First-principles data

Compound; Space group; Theory; Remark; Energy of mixing ΔE_mix (reference states: Mg2Cd3In3 and Zn2Cd3In3, both in space group Cm) [meV per atom]
MgZnCd3In3; P1; DFT (r2SCAN); doubtful: it includes the strain energy of another functional's geometry; 12.97